{"compound": "21R-SiC", "system": "(0001) in-plane biaxial strain of +1.6%", "method": "GFN1-xTB (tight binding)", "CBM effective mass [m0]": 0.58, "expt.": "unstrained SiC (alpha, wurtzite, P63mc): electron mass 0.6 m_e (300 K)"}
{"compound": "ordered WS1.2Se0.8", "space_group": "Cm", "system": "(001) in-plane biaxial strain of -2.4%", "method": "PBE+D3(BJ)", "remark": "doubtful", "CBM effective mass [m0]": 0.49}
{"compound": "Ba2ZrPbO6", "space_group": "Fm-3m", "method": "LAK", "CBM effective mass [m0]": 0.37}
{"compound": "α-Ge3N4", "method": "GGA-PBE", "CBM effective mass [m0]": 0.24}
{"compound": "Li3VO4", "space_group": "Pmn21", "system": "at 12 GPa", "method": "GGA-PBE", "remark": "doubtful", "CBM effective mass [m0]": 3.37}
{"compound": "K2Te", "space_group": "Fm-3m", "system": "+6.75% shear strain between [001] and [110]", "method": "WC", "CBM effective mass [m0]": 0.29}
{"compound": "ilmenite-type NaNbO3", "space_group": "R-3", "method": "DFT-LDA", "remark": "doubtful", "CBM effective mass [m0]": 2.15}
{"compound": "In3Ga4AlTe8", "space_group": "P3m1", "method": "r²SCAN+D3(BJ)", "CBM effective mass [m0]": 0.31}